First-principles data

Crystal	Case	Functional	Remark	Result
Ru (0001), bare	reaction CoCp(CO)2 → CoCp(CO)2* (between the inhibitors; CoCp(CO)2 = dicarbonyl(cyclopentadienyl)cobalt) at a full inhibitor layer of (dimethylamino)trimethylsilane (bound by SiMe3(NMe2) → SiC5H14N* + ½ H2; 1.9 per nm²), 1.57 nm² surface unit cell, gas-phase pressure of 10 Pa	transition-state theory on rev-vdW-DF2//r2SCAN+rVV10	not checked against measurements; from a constrained structure, not a true saddle; its electronic state is in doubt; other bonds change too; the inhibitors move aside, over an unknown barrier; the top may be a constrained point on the way into the layer; with estimated vibrations	log₁₀ of the net reaction rate per surface site (s⁻¹) at 150 °C, side reactions ignored -9.9; log₁₀ of the net reaction rate per surface site (s⁻¹) at 250 °C, side reactions ignored -8.3; log₁₀ of the net reaction rate per surface site (s⁻¹) at 350 °C, side reactions ignored -7.1
bare amorphous Al2O3	reaction aniline → NHPh* + H* (by N-H scission), 1.11 nm² cell, gas at 10 Pa	transition-state theory on HSE06-D3(BJ)//r2SCAN+rVV10	r2SCAN+rVV10 missed its lab check on sticking probabilities; one patch of a glass that a learned potential made; the product can fall back, so it assumes a further step that takes 1 s	log₁₀ of the net reaction rate per surface site (s⁻¹) at 150 °C, side reactions ignored 1.0; log₁₀ of the net reaction rate per surface site (s⁻¹) at 250 °C, side reactions ignored 0.9; log₁₀ of the net reaction rate per surface site (s⁻¹) at 350 °C, side reactions ignored 0.7; log₁₀ of the net reaction rate per surface site (s⁻¹) at 450 °C, side reactions ignored -0.8
a-SiO$_{2}$ slab with 4.1 surface OH per nm²	reaction Ru(tmm)(CO)3 → Ru(tmm)(CO)2* + CO (Ru(tmm)(CO)3 = tricarbonyl(trimethylenemethane)ruthenium) at a full inhibitor layer of butanoic acid (bound by nPrCOOH + OH* → C4H7O2* + H2O; 3.4 per nm²), 1.45 nm² surface unit cell, gas-phase pressure of 10 Pa	transition-state theory on ωB97M-V//r2SCAN+rVV10	not checked against measurements; an unconfirmed saddle; one patch of a glass that a learned potential made; the separated products may be too high; the slab has a lower form; with estimated vibrations	log₁₀ of the net reaction rate per surface site (s⁻¹) at 150 °C, side reactions ignored -13.4; log₁₀ of the net reaction rate per surface site (s⁻¹) at 250 °C, side reactions ignored -11.2; log₁₀ of the net reaction rate per surface site (s⁻¹) at 350 °C, side reactions ignored -9.6
amorphous Si$_{3}$N$_{4}$, surface groups: 4.3 NH$_{2}$/nm² + 4.3 NH/nm²	reaction N-H* + Ru(EtCp)(NC4H4) → N-Ru(EtCp)* + pyrrole (Ru(EtCp)(NC4H4) = (ethylcyclopentadienyl)(pyrrolyl)ruthenium) at a full inhibitor layer of acetic acid (bound by AcOH + NH2* → C2H3O2* + NH3; 4.3 per nm²), 1.16 nm² surface unit cell, gas-phase pressure of 10 Pa	transition-state theory on HSE06-D3(BJ)//r2SCAN+rVV10	not checked against measurements; its edge-sharing tetrahedra may be unusually reactive; one patch of a glass that a learned potential made; the slab has a lower form; with estimated vibrations	log₁₀ of the net reaction rate per surface site (s⁻¹) at 150 °C, side reactions ignored -19.9; log₁₀ of the net reaction rate per surface site (s⁻¹) at 250 °C, side reactions ignored -16.0; log₁₀ of the net reaction rate per surface site (s⁻¹) at 350 °C, side reactions ignored -13.7
Cu (111), bare	reaction RuO4 → RuO4* (between the inhibitors) at a full inhibitor layer of 1-hexyne (bound by BuCCH → C6H9* + ½ H2; 6.1 per nm²), 1.48 nm² surface unit cell, gas-phase pressure of 10 Pa	transition-state theory on optB88-vdW//r2SCAN+rVV10	not checked against measurements; each molecule is taken to wait as the bound ion; from a constrained structure, not a true saddle; the adsorbed precursor is ionized, so this holds only at about one per cell; the inhibitors move aside, over an unknown barrier; the top may be a constrained point on the way into the layer; with estimated vibrations	log₁₀ of the net reaction rate per surface site (s⁻¹) at 150 °C, side reactions ignored -5.1; log₁₀ of the net reaction rate per surface site (s⁻¹) at 250 °C, side reactions ignored -3.7; log₁₀ of the net reaction rate per surface site (s⁻¹) at 350 °C, side reactions ignored -3.9
amorphous HfO2 with 6.7 OH per nm²	reaction O-H* + Hf(NMe2)4 → O-Hf(NMe2)3* + HNMe2 (Hf(NMe2)4 = tetrakis(dimethylamido)hafnium) at a full inhibitor layer of acetylacetone (enol) (bound by Hacac + OH* → C5H7O2* + H2O; 3.3 per nm²), less one molecule per cell,, 1.19 nm² cell, gas at 10 Pa	transition-state theory on ωB97M-V//r2SCAN+rVV10	not checked against measurements; a surface atom is drawn up, over an unknown barrier; an unconfirmed saddle; one patch of a glass that a learned potential made; with estimated vibrations	log₁₀ of the net reaction rate per surface site (s⁻¹) at 150 °C, side reactions ignored -14.9; log₁₀ of the net reaction rate per surface site (s⁻¹) at 250 °C, side reactions ignored -13.3; log₁₀ of the net reaction rate per surface site (s⁻¹) at 350 °C, side reactions ignored -12.2
bare W(110)	reaction [C4H7O]* + Mo(PhEt)2 → [C4H7O]Mo(PhEt)* + PhEt (Mo(PhEt)2 = bis(ethylbenzene)molybdenum) at a full inhibitor layer of butanal (bound by butanal → C4H7O* + ½ H2; 4.0 per nm²), less one molecule per cell,, 1.48 nm² cell, gas at 10 Pa	transition-state theory on optB88-vdW//r2SCAN+rVV10	not checked against measurements; from a constrained structure, not a true saddle; the true top may be higher; with estimated vibrations	log₁₀ of the net reaction rate per surface site (s⁻¹) at 150 °C, side reactions ignored -7.1; log₁₀ of the net reaction rate per surface site (s⁻¹) at 250 °C, side reactions ignored -6.3; log₁₀ of the net reaction rate per surface site (s⁻¹) at 350 °C, side reactions ignored -5.7
clean TiN(100) surface	reaction [CHO2]* + MoCl5 → Cl* + [CHO2]MoCl4* at a full inhibitor layer of HCOOH (bound by HCOOH → CHO2* + ½ H2; 5.6 per nm²), 1.78 nm² surface unit cell, gas-phase pressure of 10 Pa	transition-state theory on rev-vdW-DF2//r2SCAN+rVV10	not checked against measurements; each molecule is taken to wait as the bound ion; from a constrained structure, not a true saddle; its electronic state is in doubt; the adsorbed precursor is ionized, so this holds only at about one per cell; the product can fall back, so it assumes a further step that takes 1 s; with estimated vibrations	log₁₀ of the net reaction rate per surface site (s⁻¹) at 250 °C, side reactions ignored -6.1; log₁₀ of the net reaction rate per surface site (s⁻¹) at 400 °C, side reactions ignored -8.0; log₁₀ of the net reaction rate per surface site (s⁻¹) at 550 °C, side reactions ignored -9.3